Simulation summary

DFT-HSE06 gives tetragonal CrTi2Ge2 (P4/mbm, #127) an electronic density of states near the Fermi level (within about 0.4 eV) of 0.318 states/eV per atom.
MS1 gives As-site Ge (GeAs) in tetragonal ordered InP0.5As0.25Sb0.25 (I-4, #82) (1 out of 5) a theoretical widest band gap in the vicinity of the Fermi level of 0.222 eV and a theoretical E_gap (HOMO-LUMO) of 0.000 eV.
DFT (LDA) predicts that a neutral O vacancy (next to 3 Pd) in a sheet of Pd2GeO6 (27-atom cell, from the pure elements) (remark: doubtful: it includes the strain energy of another functional's geometry) has a formation energy E_f of 2.12 eV.
TASK predicts that monoclinic BaGaSnSb3 (P2_1/m, #11) has an electronic density of states near the Fermi level (within about 0.4 eV) of 0.150 states/eV per atom.
DFT-PBEsol predicts that orthorhombic Fe6Co2Pt (Immm, #71) (remark: doubtful: the cell and its end members may not have kept one structure) has a formation energy referenced to the I4/mmm phases of Co8Pt and Fe8Pt of -9.213 meV/atom.
DFT-HSE06 gives Se-site As (AsSe) in tetragonal ordered CaSe0.5Te0.5 (P4/mmm, #123) (As doping level: 10%) a theoretical widest band gap in the vicinity of the Fermi level of 1.331 eV, a theoretical E_gap (HOMO-LUMO) of 0.874 eV and a cell spin magnetic moment of 1 μ_B.
DFT (LDA) gives a neutral Si vacancy (site 2 of 7) in GeSi5 (C222) (48-atom cell, Si-rich) (remark: doubtful: it includes the strain energy of another functional's geometry) a formation energy E_f of 3.46 eV.
DFT-r2SCAN predicts that In-site Ta (TaIn) in 3R-AgInO2 (1 out of 7) has a substitution energy E_sub of -2.12 eV.
DFT-r2SCAN gives orthorhombic ordered SrCuSb0.5As0.5 (Imma, #74) a V/N of 23.9 Å³ per atom.
WC predicts that monoclinic ordered Y4BiTe1.5S1.5 (C2/m, #12) (remark: doubtful: it includes the strain energy of another functional's geometry) has a formation energy referenced to the Cmmm phases of Y4BiTe3 and Y4BiS3 of 68.43 meV/atom.
DFT-PBEsol gives the (010) surface plane of monoclinic Ca3YHf2As6 (C2/m, #12) (t_film = 5.9 Å) a surface energy of 1.32 J/m².
DFT-r2SCAN predicts that the (100) surface of TiFe2Al5 (I4/mmm) (9.8 Å film) has a workfunction of 4.41 eV.